First-principles data

When AlBN2 in P3m1 (+3% biaxial strain in the (0001) plane) is calculated with PET-MAD-S 1.6 (machine-learned potential), the volume is 8.6 Å³ per atom.
When Mo4W in Fmmm, #69 (+2% biaxial strain in the (001) plane) is calculated with GGA-PBE, the density of electronic states g(E) within roughly 0.2 eV on either side of the Fermi level is 0.615 states/eV per atom, the strain energy is 16.37 meV/atom and the average in-plane normal stress (+ tensile, − compressive) is 8.121 GPa.
When FeGeO3 in C2/c, #15 is calculated with GGA-PBE, the distance from iron to the closest atom in its first coordination shell is 1.949 Å and the largest Fe–ligand distance in the first coordination shell is 2.222 Å.
As measured, Ru (P63/mmc) has a shear modulus of 172 GPa and a Young's modulus of 414 GPa (static). When face-centered cubic Ru is calculated with AM05, the density of electronic states g(E) within roughly 0.2 eV on either side of the Fermi level is 1.039 states/eV per atom, the ⟨vF⟩ is 6.962 10⁵ m/s, the Hill-averaged shear modulus GH is 204.1 GPa, the E_Hill is 511.9 GPa, the C11 is 522.8 GPa and the C12 is 259.2 GPa.
We ran GGA-PBE on rock-salt NbC and found that its density of electronic states g(E) within roughly 0.2 eV on either side of the Fermi level is 0.371 states/eV per atom and its ⟨vF⟩ is 7.999 10⁵ m/s.
When TiMnO4 in Pmn21 is calculated with GGA-PBEsol (remark: not the ground state), the net magnetic moment μ is 0.50 Bohr magnetons per atom.
We ran DFT-LDA on CaPbH4 in P-6m2 and found that its mass per unit volume is 6.365 g/cm3, its mean nearest-neighbour distance is 2.271 Å, its cell parameter a is 3.844 Å, its lattice constant c is 5.123 Å and its average distance from the Ca site to its 3 nearest neighbors is 2.219 Å.
When MoW3O12 in I4mm, #107 (at 6 GPa) is calculated with r²SCAN, the cell parameter a is 7.459 Å, the lattice constant c is 7.800 Å, the mass per unit volume is 6.425 g/cm3, the mean nearest-neighbour distance is 1.813 Å, the distance from tungsten to the closest atom in its first coordination shell is 1.742 Å and the largest W–ligand distance in the first coordination shell is 1.890 Å.
We ran GGA-PBE on cubic K2SnCl6 in Fm-3m (+2.25% biaxial strain in the (001) plane) and found that its minimum optical phonon frequency ω_min at the Γ point (imaginary modes negative) is -43.64 cm-1.
When face-centered cubic Cd is calculated with r²SCAN, the density of electronic states g(E) within roughly 0.2 eV on either side of the Fermi level is 0.350 states/eV per atom.
We ran GGA-PBE on W2CuLi2O8 in P-1, #2 and found that its largest Li–ligand distance in the first coordination shell is 2.191 Å.
When Nb3Ta2N5 in R-3m, #166 is calculated with PET-OMAD-S (machine-learned potential), the volume is 10.5 Å³ per atom.